Computed values

free-standing ZrO2 slab (parent phase: polar orthorhombic Pca21, orientation: (010), cation layers: 7), polar axis c, bare / r²SCAN+rVV10 (remark: not checked against measurements) / surface stress along the cell's 5.08 Å edge (positive if tensile) 0.45 N/m / surface stress perpendicular to the cell's 5.08 Å edge (positive if tensile) 3.53 N/m / magnitude of the shear surface stress along the cell's 5.08 Å edge 3.08 N/m